Simulation summary

Calculations on Na on Hf's site in monoclinic HfO2 (space group P21/c) (charge -3) with DFT-r2SCAN yield an on-site force constant of Na along the softest direction of 5.6 eV/Å², an intermediate principal value of the onsite force-constant tensor Φii of the sodium atom of 7.2 eV/Å² and an on-site force constant of Na along the stiffest direction of 8.0 eV/Å².